calcium magnesium tungstate (C2/m, monoclinic) by r2SCAN meta-GGA -> E_above_hull 19 meV/atom, cohesive energy 6.08 eV per atom, mass density 5.49 g cm⁻³, formation energy per atom including spin-orbit coupling -2.988 eV per atom
C$_{15}$H$_{11}$N$_{3}$O$_{3}$ (Cc, monoclinic) by r2SCAN+rVV10 -> energy spacing of the two uppermost valence bands 0.00 eV
Ga$_{2}$Pd$_{8}$P (P4/mmm, tetragonal) by r2SCAN meta-GGA -> absorptive part ε$_{2}$ of the interband dielectric function averaged from 800 to 2500 nm 37
NpCu$_{2}$NaCl$_{8}$ (P-1, triclinic) by r2SCAN+rVV10 -> hole mass 10° off the bc-plane normal 3.1 m_0, hole eff. mass (5° from [01−1]) 7.6 m_0, hole eff. mass (21° from [011]) 16 m_0
La4In3Sn (I4/mmm) by r2SCAN meta-GGA -> R(450 nm) 58 %, R(550 nm) 57 %, R(633 nm) 62 %, R(650 nm) 62 %
Tl$_{3}$ScAs$_{2}$O$_{8}$ (P-3m1, trigonal) by r2SCAN meta-GGA -> d$_{NN}$(As–O) 1.66 Å, d$_{NN}$(Sc–O) 2.10 Å, d$_{NN}$(Tl–O) 2.55 Å
BiPd$_{2}$Ba (Pmmn, orthorhombic) by r2SCAN+rVV10 -> E$_{f}$ -0.67 eV per atom
CuAg$_{2}$P$_{2}$O$_{7}$ (C2/c, monoclinic) by r2SCAN meta-GGA -> elastic stiffness C46 -3.5 GPa
CsSr2IO6 (R3) by r2SCAN meta-GGA -> atomic volume 18.0 Å3/atom
Ga$_{3}$Cu$_{4}$Sc$_{2}$ (Cmce, orthorhombic) by r2SCAN meta-GGA -> N(E$_{F}$) 0.51 per eV per atom
Cs5PTe (P4/mmm) by r2SCAN+rVV10 -> V$_{zz}$ at the P nucleus 0.53 ×10²¹ V/m², EFG asymmetry parameter η at the P site 0.00, V$_{zz}$ at the Te nucleus -1.31 ×10²¹ V/m², EFG asymmetry parameter η at the Te site 0.00
AlNi$_{2}$La$_{2}$ (P4/mbm, tetragonal) by r2SCAN meta-GGA -> number of electrons in occupied 5d states per La atom 2.4, occupied La 5d band center relative to the Fermi level -2.19 eV, number of electrons in occupied 4f states per La atom 0.2, occupied La 4f band center relative to the Fermi level -1.43 eV, number of electrons in occupied 3d states per Ni atom 8.9, occupied Ni 3d band center relative to the Fermi level -1.78 eV